DFT results

## CuS (Fm-3m, no. 225)
MACE-MPA-0 (machine-learned potential) results
remark: doubtful: it includes the strain energy of another functional's geometry
relative energy E_rel (reference: P63/mmc structure): 156.0 meV atom⁻¹

## rhombohedral graphite (C) (R-3m, no. 166)
GFN1-xTB (tight binding) results
relative energy E_rel (reference: P63/mmc structure): -0.01 meV atom⁻¹